Calculated properties

| compound | space group | case | measured | functional | remark | ΔEf [eV atom⁻¹] |
|---|---|---|---|---|---|---|
| VMo2N3 | #164 | - | - | DFT-PBEsol | - | -0.87 |
| Ba2TiPbO6 | #123 | - | - | DFT (LDA) | doubtful: it includes the strain energy of another functional's geometry | -2.72 |
| Sr2HfNbO6 | #123 | - | - | DFT-PBEsol | - | -3.13 |
| palladium disulfide | #194 | - | PdS2 (Pbca): formation enthalpy = -19.4 kcal/mol (298 K) | DFT-PBE | doubtful: it includes the strain energy of another functional's geometry | 0.10 |
| Ga3Al4As7 | R3m | R3m order with 29% unlike pairs | - | DFT-PBE | - | -0.43 |
| HfNbAlC | #187 | 0% unlike-species pairs, P-6m2 ordering | - | MACE-MPA-0 (machine-learned potential) | - | -0.64 |
| SrFe2Al2O6 | I4cm | - | - | PBE+U | - | -2.38 |
| TiIr2NiSi4 | Pm | - | - | DFT (LDA) | doubtful: it includes the strain energy of another functional's geometry | -0.44 |
| rock salt cadmium sulfide | - | - | CdS (hexagonal, P63mc): formation enthalpy = -0.7742 eV/atom (298 K) | DFT (LDA) | - | -0.61 |
| Ti2CrCo3 | P63/mmc | - | - | DFT-PBE | - | -0.29 |
| cadmium iodide | - | freestanding sheet | - | PBEsol+D3(BJ) | - | -0.83 |
| Ga2B2N3P | #25 | - | - | DFT (LDA) | - | -0.32 |